Calculated properties

compound & theory & remark & result \\
\hline
GaSb(110) [F-43m] on a ZnS(110) [F-43m] substrate & r²SCAN+rVV10 & - & work of separation 0.38 J/m²; shortest distance across 2.40 Å; interface dipole -0.36 eV \\
crystalline WAlC2/a-ZrO2 interface, with 2 interfacial O atoms per nm² & r2SCAN & a learned potential made the glass & work function of the parted electrode 5.014 eV; unrelaxed work of separation 3.504 J/m² \\
NiGe(001) [Pnma] on a Sc2Si2O7(010) [C2/m] substrate & r²SCAN+rVV10 & this method failed a lab check: work of separation & work of separation 1.03 J/m² \\
ScAlN2(110) [Pmc21] on a Pd(110) [Fm-3m] substrate & r²SCAN+rVV10 & this method missed its lab check & electronic permittivity of the film along the normal 5.37 \\
Pd(111)/ZnWO4(010) (wolframite structure) interface & r²SCAN+rVV10 with HSE06 band edges & - & electron barrier 1.11 eV \\
CuZn(110)/AlN(10−10) (wurtzite structure) interface & r²SCAN+rVV10 with HSE06 band edges & - & electron barrier 3.06 eV \\
ZnxCd1−xTe (x = 0.5)/CdS1−xTex (x = 0.75) interface on a (001) CdTe substrate & HSE06+SOC & - & electron barrier from the first layer into the second -0.439 eV; hole barrier from the first layer into the second 0.161 eV; calculated first layer's gap 1.338 eV; calculated second layer's gap 1.060 eV \\
P63mc InN(11-20) on I-42d MgSiAs2(101) & r²SCAN+rVV10 & - & work of separation 1.40 J/m²; shortest distance across 1.93 Å; interface dipole -0.06 eV \\
YH2(111) [Fm-3m] on a MgCN2(01-12) [R-3m] substrate & r²SCAN+rVV10 & - & shortest distance across 1.94 Å; interface dipole 0.31 eV \\
P-1 HfZrO4(110) [baddeleyite (110)] on Fdd2 PtF4(010) & r²SCAN+rVV10 with HSE06 band edges & - & valence offset (film less substrate) 0.74 eV; conduction offset (film less substrate) 2.81 eV \\
MoTe2(0001) [P63/mmc] on a ZnSiO3(110) [C2/c] substrate & r²SCAN+rVV10 & - & work of separation 0.40 J/m²; shortest distance across 2.93 Å; interface dipole -0.66 eV \\
NiSi2 on Si(001), with segregated N & r²SCAN with HSE06 band edges & this method failed its lab check & electron barrier 0.35 eV; hole barrier 0.77 eV \\
Cm ScAl3N4(010) on Fm-3m Ag(111) & r²SCAN+rVV10 & this method missed its lab check & electronic permittivity of the film along the normal 4.81 \\
Cd(0001) on Ti5Si3(10−10) (Mn5Si3 structure) & r²SCAN+rVV10 & - & work of separation 1.50 J/m²; work of adhesion (at most twice the metal's surface energy) 0.92 J/m²; contact angle 0 degrees; spacing 2.25 Å \\
RbTbS2(10-14) [R-3m] on an As2Se3(010) [P21/c] substrate & r²SCAN+rVV10 & - & work of separation 0.38 J/m²; shortest distance across 3.20 Å; interface dipole -0.55 eV \\
crystalline Hf3TaN4/a-HfSiO4 interface, with 4.5 interfacial O atoms per nm² & r2SCAN & a learned potential made the glass & work function of the parted electrode 4.956 eV \\
largely disordered Al3Ni/a-Al2O3 interface & r2SCAN & a learned potential made the glass & work function of the parted electrode 4.200 eV; unrelaxed work of separation 2.369 J/m² \\
Ca2Pt3O8(0001) [R-3m]/NiBr2(0001) [R-3m] heterostructure & r²SCAN+rVV10 with HSE06 band edges & - & valence offset (film less substrate) 1.23 eV; conduction offset (film less substrate) 0.91 eV \\
ZrC on a 6H-SiC(0001) substrate & r2SCAN & - & interface energy 1.88 J/m² \\
Ba2TiSi2O8(100) [P4bm]/BN(111)B [F-43m] heterostructure & r²SCAN+rVV10 with HSE06 band edges & - & valence offset (film less substrate) -3.49 eV; conduction offset (film less substrate) -3.42 eV \\
NbIr(101) [P4/mmm] on a Bi4Se3(0001) [R-3m] substrate & r²SCAN+rVV10 & - & work of separation 2.06 J/m²; shortest distance across 2.44 Å; contact potential -0.62 eV \\
CoGa on CdSe(10-10) & r²SCAN with HSE06 band edges & this method failed a lab check: a barrier's change between two contacts on one III–V crystal; this method failed a lab check: a barrier's change between two nitrides or other such compounds on Si or Ge & electron barrier -0.04 eV; hole barrier 1.46 eV \\
crystalline Ti3ZrN4/a-HfSiO4 interface, with 2 interfacial O atoms per nm² & r2SCAN & a learned potential made the glass & work function of the parted electrode 4.021 eV; unrelaxed work of separation 2.064 J/m² \\
Ta on an O-terminated diamond(110) substrate & r²SCAN with HSE06 band edges & this method failed its lab check & electron barrier 2.88 eV; hole barrier 2.42 eV \\